Calculated properties

transition-state theory with Eckart tunneling on ωB97M-V//ωB97X-D3(BJ) run on gas-phase formation of Sn(C2H5)(CH3)3 and Zn(C2H5)(CH3) from Sn(CH3)4 and Zn(C2H5)2 via ligand exchange (remark: not checked against measurements) finished: log10 of the rate constant in cm³ molecule⁻¹ s⁻¹ (100 °C, high-pressure limit) = -34.2, log10 of the rate constant in cm³ molecule⁻¹ s⁻¹ (200 °C, high-pressure limit) = -30.2, log10 of the rate constant in cm³ molecule⁻¹ s⁻¹ (300 °C, high-pressure limit) = -27.6, log10 of the rate constant in cm³ molecule⁻¹ s⁻¹ (400 °C, high-pressure limit) = -25.7